DFT results

Task: estimate the r2SCAN with HSE06 band edges result for an interstitial Ta atom in cubic BAs (remark: a lower state may be missing).
Answer: ZPL for capture of a valence-band hole (initial charge state 0) 1.01 eV, Franck–Condon shift for hole capture at charge 0 0.08 eV and free-to-bound emission linewidth at 300 K (hole capture in charge state 0) 0.15 eV

Task: estimate the rev-vdW-DF2 result for RuO<sub>3</sub> adsorbed on Ru(0001) already carrying 5.9 N adatoms per square nanometre (1.02 nm² cell).
Answer: shortest Ru-Ru bond length at the adsorbate/surface interface 2.54 Å, d<sub>min</sub>(O–Ru), adsorbate O to surface Ru 1.96 Å and largest Ru-O bond length inside the adsorbate 1.95 Å

Q: What does HSE06 on r2SCAN+rVV10 geometries give for zb-GaN:Mg,Zr with Mg on 8.33% and Zr on 8.33% of cation sites (stress-free, one quasi-random Ga40Mg4Zr4N48 cell) (remark: not checked against measurements)?
A: The ΔE<sub>v</sub> relative to wurtzite (anion alignment) is 0.05 eV and the CBM relative to wurtzite CBM (aligned at the anions) is -0.15 eV.

Task: estimate the r2SCAN+rVV10 result for the reaction SiMe2(nBu)(NMe2) → SiMe2(nBu)* + NMe2* (SiMe2(nBu)(NMe2) = butyl(dimethylamino)dimethylsilane) on bare TiN(100) slab (1.16 nm² cell) (remark: not checked against measurements).
Answer: reaction energy to the adsorbed products relative to the separated reactants (annealed surface) -0.62 eV

Q: What does ωB97M-V//ωB97X-D3(BJ) give for dissociative electron ionisation of isolated GeH<sub>3</sub>(OH) (products: GeH<sub>3</sub>, OH⁺, 2 e⁻) (remark: not checked against measurements)?
A: The thermochemical onset at 0 K is 17.17 eV.

Task: estimate the LC-ωPBE-D3(BJ)/SMD//B3LYP-D4 with no outer waters result for the displacement of H<sub>2</sub>O from neutral [BF<sub>3</sub>(H<sub>2</sub>O)] by F⁻ in water to give the [BF<sub>4</sub>]⁻ anion (remark: the same calculation in ωB97M-V/SMD missed its lab check; the method's mean absolute error on like measurements is 8.8 log units).
Answer: log10 of the complex formation constant at 25 °C 24.0

Task: estimate the DD-PBE0 on HSE06 geometries result for a C interstitial in 4H-SiC (4H polytype, charge 0, spin 1, about Cs symmetry, nucleus: Si with 4 C at 1.78 to 1.88 Å, 1.78 Å from the atom with the most spin, mean of 2 alike) (remark: the isotropic part lacks core polarization).
Answer: ²⁹Si isotropic hyperfine coupling constant -43.3 MHz and anisotropic part b of the silicon-29 hyperfine interaction (where A∥ = a + 2b) -4.00 MHz

Task: estimate the scalar-relativistic MP2 result for a pair of neutral Ga and Lu atoms in vacuum (lowest electronic state found, relative to the separate atoms) (remark: not checked against measurements; less sure, as one determinant describes the pair poorly).
Answer: interaction potential at an internuclear distance of 1.8 Å 5.498 eV

Q: What does rev-vdW-DF2 give for the decomposition of surface-bound Ir(CH<sub>2</sub>CHCH<sub>2</sub>) to surface-bound Ir(CH<sub>2</sub>CCH<sub>2</sub>) and hydrogen adatom on Ir(211)?
A: The carbon-hydrogen distance in the activated complex (bond being broken) is 1.49 Å, the imaginary frequency of the transition state (magnitude, rigid slab) is 798 cm⁻¹, the net Bader charge on the adsorbate in the activated complex is -0.09 e and the ZPE correction to the forward barrier is -0.18 eV.

Q: What does harmonic transition-state theory on rev-vdW-DF2 give for AlH<sub>3</sub>F* + TiF<sub>3</sub>* -> TiHF<sub>3</sub>* + AlH<sub>2</sub>F* on γ-TiAl(110) with Al termination (remark: this method missed its lab check on barriers; a bond is so stretched that an adsorbate may be little more than its pieces; the barrier may be far too high, as the path may not begin at the reactant's lowest pose; the path may not begin at the reactant's pose)?
A: The log10 of the forward rate coefficient in s⁻¹ per surface site at 200 °C, for unit coverages of the reactants is 5.7, the log10 of the forward rate coefficient in s⁻¹ per surface site at 300 °C, for unit coverages of the reactants is 6.9, the log10 of the forward rate coefficient in s⁻¹ per surface site at 400 °C, for unit coverages of the reactants is 7.7 and the log10 k<sub>b</sub> (s⁻¹ per site, unit coverages) at 300 °C is 5.0.

Q: What does PBE0-D3(BJ)//ωB97X-D3(BJ) give for Br⁻ formation from gaseous MoCl<sub>2</sub>Br<sub>2</sub> by electron-induced ion-pair dissociation, leaving MoCl<sub>2</sub>Br⁺ (remark: not checked against measurements)?
A: The thermochemical onset at 0 K is 8.46 eV.

Task: estimate the HSE06 result for the N-vacancy pair (N<sub>O</sub>–V<sub>Zn</sub>) in ZnO (charge 0, spin 1/2, about C1 symmetry, nucleus: Zn with 3 O at 1.96 to 2.02 Å and 1 N at 1.99 Å, 1.99 Å from the atom with the most spin) (remark: this charge is never the stable one; the sign means little, as η is near 1).
Answer: ⁶⁷Zn electric quadrupole coupling e²qQ/h -18.0 MHz and η<sub>Q</sub> 0.95

Task: estimate the r2SCAN+rVV10 result for an O atom (in a molecule with no bond to the surface; bonded to H and C; accepting 2 H bonds from O, donating an H bond to O) of intact adsorbed EtOH on hydroxylated α-Al2O3(0001), with 15.3 bridging OH per nm² (coverage 0.73 per nm²).
Answer: r(O-H) 1.00 Å, r(O-C) 1.42 Å, minimum H-to-acceptor distance in H-bonds accepted from oxygen donors 1.96 Å, H···acceptor distance of the hydrogen bond donated to O 1.65 Å and perpendicular height above the outermost heavy atom of the adsorbate-free substrate 2.3 Å

Task: estimate the ωB97X-D3(BJ) result for gaseous Rh(EtCp)(C2H4)⁻ (doublet, anion of: (ethylcyclopentadienyl)(ethylene)rhodium).
Answer: Hirshfeld atomic charge of Rh 0.17 e, net Hirshfeld charge on the ethylcyclopentadienyl (EtCp) ligand -0.65 e, Hirshfeld fragment charge q(C2H4) -0.52 e, Hirshfeld N<sub>α</sub> − N<sub>β</sub> for the Rh atom 0.81, Hirshfeld spin population on the ethylcyclopentadienyl ligand 0.15 and Hirshfeld spin population on the ethylene ligand 0.03

Task: estimate the LDA result for a bilayer of α-In2Se3-type Ga2Se3 (fourfold side down) on α-In2Se3-type Ga2Se3 (fourfold side up) sliding from AcBbA BcCaB to AcBbA CaAbC stacking (sites lettered from the bottom, anions in capitals) (remark: the same calculation in r2SCAN+rVV10 missed its lab check).
Answer: domain wall (DW) width (shear type, Frenkel-Kontorova estimate) 4.03 nm

Q: What does LAK on r2SCAN geometries give for a Ga atom (bonded to 4 O at 1.81 to 1.88 Å) in amorphous 2:2:1 indium-gallium-zinc oxide (defect-free, quenched sample 1) (remark: such values missed their lab check; a learned potential made the glass; the sign means little, as η is near 1)?
A: The ⁷¹Ga NMR quadrupolar coupling parameter C_Q is 9.0 MHz.

Task: estimate the r2SCAN molecular dynamics result for the recoil ejection of O from the surface of amorphous SiO2 with 4.1 Si-CH3 per nm² (kick along the outward normal to the O atom, which has 2 O-Si bonds to the surface and lies 1.86 Å below the highest atom, 1.45 nm² cell at 0 K) (remark: not checked against measurements; a learned potential made the glass).
Answer: E<sub>th</sub> for recoil ejection 10.2 eV and ratio of threshold recoil energy to frozen-atom removal energy 1.13

Task: estimate the r2SCAN-D4//ωB97X-D3(BJ) result for the gas-phase dissociation SnCl2(NHMe2) → SnCl(NHMe2) + Cl (remark: not checked against measurements).
Answer: bond dissociation energy (BDE) at 0 K 4.19 eV

Q: What does PBEsol on r2SCAN+rVV10 geometries give for a proton bound to O at the 180° domain wall on (100) in tetragonal PbTiO3 (with a and b clamped to SrTiO3, charge +1, defect at (0.5, 0, 0.5) of the non-polar parent's cell, one defect per 65 Å² of wall, wall moving held flat) (remark: not checked against measurements)?
A: The barrier to domain-wall motion in the defect-free reference, same wall area is 0.317 eV.

Task: estimate the ωB97M-V/SMD//B3LYP-D4 result for the Ge(GeH<sub>3</sub>)F<sub>2</sub>-H + H<sub>2</sub>O<sub>2</sub> reaction (Ge–H oxidation, aqueous, Ge cluster model) (3 further explicit waters, etchant at 1 mol/L, an alternative to the lowest path found, one-step oxidation) (remark: this method missed its lab check; a closed shell was kept, though an open one is lower; probably too high, as this functional overestimates saddles with a long O-O bond; ωB97M-V's barriers for Ge and SiGe are far above those from measured etch rates).
Answer: Gibbs free energy barrier at 25 °C (largest rise from the reactants or any preceding minimum) 176.0 kJ mol⁻¹

Q: What does LAK on r2SCAN geometries give for an O atom (bonded to 3 In and 1 Zn; 3.02 Å from the defect) at interstitial H (charge -1; as a hydroxyl; nearest metals Zn at 2.4 Å, In at 2.6 Å, In at 2.7 Å, In at 2.7 Å and In at 2.8 Å) in amorphous 5:1:3 indium-gallium-zinc oxide (remark: such values missed their lab check; a learned potential made the glass; it may ionize in a larger cell; metals trap two of the electrons, and in HSE06 such forms are almost never as stable as charge +1)?
A: The C_Q(¹⁷O) is 1.51 MHz.

Task: estimate the ωB97M(2)//PBE0-D3(BJ) result for the gas-phase reaction RhCp(CO)(NCMe) → RhCp(NCMe) + CO (NCMe: acetonitrile) (remark: not checked against measurements).
Answer: enthalpy of bond dissociation at 298 K 231.9 kJ mol⁻¹

Task: estimate the B2GP-PLYP-D3(BJ)//ωB97X-D3(BJ) result for gaseous TaCl(NH2) (name: amidochlorotantalum) (remark: a ground state's spin is unsure).
Answer: E<sub>el</sub>(quartet) − E<sub>el</sub>(doublet) 0.00 eV

Task: estimate the r2SCAN+rVV10 result for non-polar orthorhombic HfO<sub>2</sub> (space group Pbcn) co-doped with 6.25 cat.% Al and 6.25 cat.% Ta (stress-free, one quasi-random Hf28Al2Ta2O64 cell).
Answer: Al effective coordination number 5.9, average length of bonds to Al 1.954 Å, Hf effective coordination number 5.8, average length of bonds to Hf 2.077 Å, Ta effective coordination number 5.8 and average length of bonds to Ta 1.983 Å